{"formula": "amorphous Ga-Zn mixed oxide with a molar Ga-to-Zn ratio of 1:1", "case": "O atom (bonded to 1 Ga and 3 Zn; 3.87 Å from the defect) at interstitial H (charge +1; as a hydroxyl; nearest metals Ga at 2.4 Å, Zn at 2.7 Å, Ga at 2.8 Å, Zn at 2.8 Å and Ga at 3.4 Å)", "xc": "DFT-r2SCAN", "remark": "not checked against measurements; a learned potential made the glass; without the cell's charged background, about 0.2 eV higher per unit of positive charge; with the core hole its sign may differ", "O 1s binding energy shift in the initial-state approximation, relative to the O mean in the pristine film [eV]": -0.58, "defect-induced initial-state shift in the O 1s binding energy of the same atom [eV]": 0.01}
{"formula": "a-Ga2O3", "case": "O atom (neighbours Ga at 1.82 Å (which has 4 O), Ga at 1.88 Å (5 O), Ga at 1.93 Å (4 O); 2.4 Å from the defect) at an O vacancy holding one H (charge -1; as H on metal; the missing O was bonded to 3 Ga; nearest metals Ga at 1.4 Å, Ga at 1.5 Å, Ga at 2.6 Å, Ga at 2.8 Å and Ga at 3.4 Å)", "xc": "DFT-r2SCAN", "remark": "not checked against measurements; a learned potential made the glass; the structure isn't a minimum in HSE06; metals trap two of the electrons; without the cell's charged background, about 0.2 eV higher per unit of positive charge; with the core hole its sign may differ", "O 1s binding energy shift in the initial-state approximation, relative to the O mean in the pristine film [eV]": -0.07, "defect-induced initial-state shift in the O 1s binding energy of the same atom [eV]": -0.93}
{"formula": "amorphous In-Ga mixed oxide with a molar In-to-Ga ratio of 2:1", "case": "O atom (bonded to 3 In and 1 Ga; 3.81 Å from the defect) at interstitial H (charge -1; as a hydroxyl; nearest metals In at 2.5 Å, Ga at 2.7 Å, In at 2.8 Å, In at 2.8 Å and Ga at 2.9 Å)", "xc": "DFT-r2SCAN", "remark": "not checked against measurements; a learned potential made the glass; it may ionize in a larger cell; metals trap two of the electrons, and in HSE06 such forms are almost never as stable as charge +1; includes a lasting rearrangement of the glass; without the cell's charged background, about 0.2 eV higher per unit of positive charge; with the core hole its sign may differ", "O 1s binding energy shift in the initial-state approximation, relative to the O mean in the pristine film [eV]": 0.29, "defect-induced initial-state shift in the O 1s binding energy of the same atom [eV]": 0.10}
{"formula": "amorphous In-Zn mixed oxide with a molar In-to-Zn ratio of 1:2", "case": "O atom (bonded to 2 In and 2 Zn; 3.06 Å from the defect) at an O vacancy (charge 0; the missing O was bonded to 1 In and 2 Zn; nearest metals Zn at 1.6 Å, Zn at 1.6 Å, In at 1.9 Å, Zn at 3.3 Å and Zn at 3.4 Å)", "xc": "DFT-r2SCAN", "remark": "not checked against measurements; a learned potential made the glass; with the core hole its sign may differ", "O 1s binding energy shift in the initial-state approximation, relative to the O mean in the pristine film [eV]": 0.23, "defect-induced initial-state shift in the O 1s binding energy of the same atom [eV]": 0.08}
{"formula": "amorphous In-Ga mixed oxide with a molar In-to-Ga ratio of 1:5", "case": "O atom (bonded to 2 In and 1 Ga; 3.84 Å from the defect) at interstitial H (charge -1; as H on metal; nearest metals In at 1.8 Å, Ga at 2.5 Å, Ga at 2.7 Å, Ga at 2.9 Å and Ga at 3.0 Å)", "xc": "DFT-r2SCAN", "remark": "not checked against measurements; a learned potential made the glass; usually not the lowest form at this charge; without the cell's charged background, about 0.2 eV higher per unit of positive charge; with the core hole its sign may differ", "O 1s binding energy shift in the initial-state approximation, relative to the O mean in the pristine film [eV]": -0.58, "defect-induced initial-state shift in the O 1s binding energy of the same atom [eV]": -0.28}
{"formula": "amorphous Ga-Zn mixed oxide with a molar Ga-to-Zn ratio of 5:1", "case": "O atom (bonded to 2 Ga and 1 Zn; to 3 Ga and 1 Zn without the defect; 3.97 Å from the defect) at an O vacancy (charge 0; the missing O was bonded to 3 Ga; nearest metals Ga at 1.5 Å, Ga at 1.7 Å, Ga at 2.4 Å, Ga at 3.1 Å and Ga at 3.4 Å)", "xc": "DFT-r2SCAN", "remark": "not checked against measurements; a learned potential made the glass; with the core hole its sign may differ", "O 1s binding energy shift in the initial-state approximation, relative to the O mean in the pristine film [eV]": 0.07, "defect-induced initial-state shift in the O 1s binding energy of the same atom [eV]": 0.23}
{"formula": "amorphous In-Zn mixed oxide with a molar In-to-Zn ratio of 5:1", "case": "O atom (bonded to 3 In and 1 Zn; to 3 In without the defect; 3.03 Å from the defect) at an O vacancy holding one H (charge +1; as H on metal; the missing O was bonded to 4 In; nearest metals In at 2.0 Å, In at 2.4 Å, In at 2.5 Å, In at 2.7 Å and Zn at 3.1 Å)", "xc": "DFT-r2SCAN", "remark": "not checked against measurements; a learned potential made the glass; without the cell's charged background, about 0.2 eV higher per unit of positive charge; with the core hole its sign may differ", "O 1s binding energy shift in the initial-state approximation, relative to the O mean in the pristine film [eV]": 0.04, "defect-induced initial-state shift in the O 1s binding energy of the same atom [eV]": 0.26}
{"formula": "amorphous InGaZnO4 (cooled at 270 K/ps)", "case": "O atom (bonded to 3 In and 1 Zn; 3.14 Å from the defect) at an O vacancy with one H 3.0 Å away (charge -1; as H on metal; the missing O was bonded to 1 In, 1 Ga and 1 Zn; the metals nearest to the vacant site are Zn at 1.6 Å, In at 2.0 Å, Ga at 2.5 Å, Zn at 3.1 Å and Zn at 3.5 Å)", "xc": "DFT-r2SCAN", "remark": "not checked against measurements; a learned potential made the glass; it may ionize in a larger cell; metals trap two of the electrons, and in HSE06 such forms are almost never as stable as charge +1; includes a lasting rearrangement of the glass; without the cell's charged background, about 0.2 eV higher per unit of positive charge; with the core hole its sign may differ", "O 1s binding energy shift in the initial-state approximation, relative to the O mean in the pristine film [eV]": 0.35, "defect-induced initial-state shift in the O 1s binding energy of the same atom [eV]": -0.03}
{"formula": "amorphous InGaZnO_x (In/Ga/Zn molar ratio 2/3/1)", "case": "O atom (neighbours Ga at 1.81 Å (which has 4 O), Ga at 1.85 Å (3 O), In at 2.24 Å (6 O); 3.26 Å from the defect) at an O vacancy (charge 0; the missing O was bonded to 1 In and 2 Ga; nearest metals Ga at 1.7 Å, Ga at 1.8 Å, In at 2.6 Å, In at 3.2 Å and Zn at 3.5 Å)", "xc": "DFT-r2SCAN", "remark": "not checked against measurements; a learned potential made the glass; with the core hole its sign may differ", "O 1s binding energy shift in the initial-state approximation, relative to the O mean in the pristine film [eV]": -0.29, "defect-induced initial-state shift in the O 1s binding energy of the same atom [eV]": -0.25}
{"formula": "amorphous InGaZnO_x (In/Ga/Zn molar ratio 3/1/2)", "case": "O atom (bonded to 1 Ga and 3 Zn; 2.94 Å from the defect) at an O vacancy with one H 3.6 Å away (charge -1; as H on metal; the missing O was bonded to 3 In and 1 Ga; the metals nearest to the vacant site are Zn at 1.5 Å, Ga at 1.6 Å, In at 2.5 Å, Zn at 2.8 Å and Zn at 3.5 Å)", "xc": "DFT-r2SCAN", "remark": "not checked against measurements; a learned potential made the glass; it may ionize in a larger cell; metals trap two of the electrons, and in HSE06 such forms are almost never as stable as charge +1; without the cell's charged background, about 0.2 eV higher per unit of positive charge; with the core hole its sign may differ", "O 1s binding energy shift in the initial-state approximation, relative to the O mean in the pristine film [eV]": 0.44, "defect-induced initial-state shift in the O 1s binding energy of the same atom [eV]": 0.00}
{"formula": "amorphous In-Ga-Zn oxide (In:Ga:Zn = 4:1:1)", "case": "O atom (bonded to 4 In; 2.86 Å from the defect) at an O vacancy with one H 4.0 Å away (charge -1; as H on metal; the missing O was bonded to 4 In; the metals nearest to the vacant site are In at 1.7 Å, In at 1.9 Å, In at 2.0 Å, Zn at 3.7 Å and Ga at 3.8 Å)", "xc": "DFT-r2SCAN", "remark": "not checked against measurements; a learned potential made the glass; metals trap two of the electrons, and in HSE06 such forms are almost never as stable as charge +1; without the cell's charged background, about 0.2 eV higher per unit of positive charge; with the core hole its sign may differ", "O 1s binding energy shift in the initial-state approximation, relative to the O mean in the pristine film [eV]": 0.07, "defect-induced initial-state shift in the O 1s binding energy of the same atom [eV]": -0.11}
{"formula": "amorphous In-Ga mixed oxide with a molar In-to-Ga ratio of 1:2", "case": "O atom (bonded to 1 In and 2 Ga; to 2 In and 2 Ga without the defect; 1.89 Å from the defect) at interstitial H (charge -1; as a hydroxyl; nearest metals Ga at 2.3 Å, Ga at 2.4 Å, Ga at 2.6 Å, Ga at 3.0 Å and In at 3.3 Å)", "xc": "DFT-r2SCAN", "remark": "not checked against measurements; a learned potential made the glass; metals trap two of the electrons, and in HSE06 such forms are almost never as stable as charge +1; without the cell's charged background, about 0.2 eV higher per unit of positive charge; with the core hole its sign may differ", "O 1s binding energy shift in the initial-state approximation, relative to the O mean in the pristine film [eV]": 0.20, "defect-induced initial-state shift in the O 1s binding energy of the same atom [eV]": -0.71}
{"formula": "amorphous In-Zn mixed oxide with a molar In-to-Zn ratio of 1:1", "case": "O atom (bonded to 4 In; 2.96 Å from the defect) at an O vacancy (charge 0; the missing O was bonded to 2 In and 2 Zn; nearest metals In at 1.7 Å, In at 2.0 Å, Zn at 2.1 Å, Zn at 2.5 Å and In at 3.6 Å)", "xc": "DFT-r2SCAN", "remark": "not checked against measurements; a learned potential made the glass; with the core hole its sign may differ", "O 1s binding energy shift in the initial-state approximation, relative to the O mean in the pristine film [eV]": 0.31, "defect-induced initial-state shift in the O 1s binding energy of the same atom [eV]": 0.00}
{"formula": "amorphous Ga-Zn oxide (Ga:Zn = 2:1)", "case": "O atom (bonded to 1 Ga and 2 Zn; 3.18 Å from the defect) at an O vacancy holding one H (charge +1; as H on metal; the missing O was bonded to 2 Ga and 1 Zn; nearest metals Ga at 1.6 Å, Zn at 1.9 Å, Ga at 2.1 Å, Zn at 3.4 Å and Zn at 3.7 Å)", "xc": "DFT-r2SCAN", "remark": "not checked against measurements; a learned potential made the glass; without the cell's charged background, about 0.2 eV higher per unit of positive charge; with the core hole its sign may differ", "O 1s binding energy shift in the initial-state approximation, relative to the O mean in the pristine film [eV]": -0.32, "defect-induced initial-state shift in the O 1s binding energy of the same atom [eV]": -0.18}
{"formula": "amorphous In-Ga mixed oxide with a molar In-to-Ga ratio of 3:1", "case": "O atom (bonded to 3 Ga; 3.98 Å from the defect) at an O vacancy (charge 0; the missing O was bonded to 2 In and 1 Ga; nearest metals In at 1.9 Å, In at 2.1 Å, Ga at 2.1 Å, In at 3.4 Å and In at 3.5 Å)", "xc": "DFT-r2SCAN", "remark": "not checked against measurements; a learned potential made the glass; it may ionize in a larger cell; with the core hole its sign may differ", "O 1s binding energy shift in the initial-state approximation, relative to the O mean in the pristine film [eV]": 0.37, "defect-induced initial-state shift in the O 1s binding energy of the same atom [eV]": 0.01}
{"formula": "amorphous In-Ga-Zn oxide (In:Ga:Zn = 2:1:3)", "case": "O atom (bonded to 1 In and 4 Zn; to 1 In and 3 Zn without the defect; 3.33 Å from the defect) at interstitial H (charge -1; as a hydroxyl; nearest metals In at 2.3 Å, In at 2.5 Å, Zn at 2.5 Å, Zn at 2.6 Å and Zn at 2.7 Å)", "xc": "DFT-r2SCAN", "remark": "not checked against measurements; a learned potential made the glass; metals trap two of the electrons, and in HSE06 such forms are almost never as stable as charge +1; without the cell's charged background, about 0.2 eV higher per unit of positive charge; with the core hole its sign may differ", "O 1s binding energy shift in the initial-state approximation, relative to the O mean in the pristine film [eV]": -1.15, "defect-induced initial-state shift in the O 1s binding energy of the same atom [eV]": -1.69}
{"formula": "amorphous InGaZnO_x (In/Ga/Zn molar ratio 5/1/6)", "case": "O atom (bonded to 2 In and 2 Zn; to 2 In and 1 Zn without the defect; 2.75 Å from the defect) at an O vacancy holding one H (charge -1; as H on metal; the missing O was bonded to 2 In and 2 Zn; nearest metals Zn at 2.0 Å, In at 2.0 Å, Zn at 2.2 Å, In at 2.4 Å and Zn at 3.1 Å)", "xc": "DFT-r2SCAN", "remark": "not checked against measurements; a learned potential made the glass; it may ionize in a larger cell; metals trap two of the electrons, and in HSE06 such forms are almost never as stable as charge +1; without the cell's charged background, about 0.2 eV higher per unit of positive charge; with the core hole its sign may differ", "O 1s binding energy shift in the initial-state approximation, relative to the O mean in the pristine film [eV]": -0.40, "defect-induced initial-state shift in the O 1s binding energy of the same atom [eV]": -0.04}
{"formula": "amorphous In-Ga-Zn oxide (In:Ga:Zn = 2:1:2)", "case": "O atom (neighbours In at 2.06 Å (which has 4 O), In at 2.10 Å (6 O), In at 2.23 Å (5 O); 2.81 Å from the defect) at interstitial H (charge -1; as H on metal; nearest metals Zn at 1.6 Å, In at 1.9 Å, Ga at 3.4 Å, Zn at 3.5 Å and Zn at 3.5 Å)", "xc": "DFT-r2SCAN", "remark": "not checked against measurements; a learned potential made the glass; usually not the lowest form at this charge; without the cell's charged background, about 0.2 eV higher per unit of positive charge; with the core hole its sign may differ", "O 1s binding energy shift in the initial-state approximation, relative to the O mean in the pristine film [eV]": -0.54, "defect-induced initial-state shift in the O 1s binding energy of the same atom [eV]": -0.37}
{"formula": "amorphous In-Zn oxide (In:Zn = 1:5)", "case": "O atom (bonded to 2 In and 2 Zn; 2.96 Å from the defect) at an O vacancy with one H 2.2 Å away (charge -1; as H on metal; the missing O was bonded to 4 Zn; the metals nearest to the vacant site are Zn at 1.6 Å, Zn at 1.6 Å, Zn at 1.9 Å, Zn at 2.3 Å and Zn at 3.4 Å)", "xc": "DFT-r2SCAN", "remark": "not checked against measurements; a learned potential made the glass; it may ionize in a larger cell; metals trap two of the electrons, and in HSE06 such forms are almost never as stable as charge +1; without the cell's charged background, about 0.2 eV higher per unit of positive charge; with the core hole its sign may differ", "O 1s binding energy shift in the initial-state approximation, relative to the O mean in the pristine film [eV]": 0.09, "defect-induced initial-state shift in the O 1s binding energy of the same atom [eV]": -0.05}
{"formula": "amorphous In-Zn mixed oxide with a molar In-to-Zn ratio of 1:3", "case": "O atom (bonded to 3 In and 1 Zn; 1.92 Å from the defect) at interstitial H (charge +1; as a hydroxyl; nearest metals Zn at 2.3 Å, In at 2.5 Å, In at 2.5 Å, In at 2.7 Å and In at 2.8 Å)", "xc": "DFT-r2SCAN", "remark": "not checked against measurements; a learned potential made the glass; without the cell's charged background, about 0.2 eV higher per unit of positive charge; with the core hole its sign may differ", "O 1s binding energy shift in the initial-state approximation, relative to the O mean in the pristine film [eV]": 0.21, "defect-induced initial-state shift in the O 1s binding energy of the same atom [eV]": 0.28}
{"formula": "amorphous In-Ga oxide (In:Ga = 1:1)", "case": "O atom (bonded to 1 In and 2 Ga; 3.96 Å from the defect) at an O vacancy (charge +2; the missing O was bonded to 3 In; nearest metals In at 2.7 Å, In at 2.7 Å, Ga at 2.8 Å, In at 2.9 Å and In at 3.2 Å)", "xc": "DFT-r2SCAN", "remark": "not checked against measurements; a learned potential made the glass; without the cell's charged background, about 0.2 eV higher per unit of positive charge; with the core hole its sign may differ", "O 1s binding energy shift in the initial-state approximation, relative to the O mean in the pristine film [eV]": 0.25, "defect-induced initial-state shift in the O 1s binding energy of the same atom [eV]": 0.14}
{"formula": "amorphous In-Zn mixed oxide with a molar In-to-Zn ratio of 2:1", "case": "O atom (bonded to 3 In and 1 Zn; 2.82 Å from the defect) at interstitial H (charge -1; as a hydroxyl; nearest metals Zn at 2.1 Å, Zn at 2.4 Å, In at 2.7 Å, In at 2.8 Å and In at 2.9 Å)", "xc": "DFT-r2SCAN", "remark": "not checked against measurements; a learned potential made the glass; it may ionize in a larger cell; metals trap two of the electrons, and in HSE06 such forms are almost never as stable as charge +1; without the cell's charged background, about 0.2 eV higher per unit of positive charge; with the core hole its sign may differ", "O 1s binding energy shift in the initial-state approximation, relative to the O mean in the pristine film [eV]": 0.02, "defect-induced initial-state shift in the O 1s binding energy of the same atom [eV]": -0.06}